DFT results

At the r2SCAN+rVV10 level, the reaction Co(C5H5)(CO)* → Co(C5H5)* + CO* (further dissociation; following CoCp(CO)2 → Co(C5H5)(CO)* + CO*; the grafted Co is bonded to four W of the surface) on bare W(110) (1.13 nm² cell) shows a TS bond length of the Co–C bond that is cleaved of 2.70 Å and a lower bound on the imaginary mode frequency at the first-order saddle point of 73 cm⁻¹.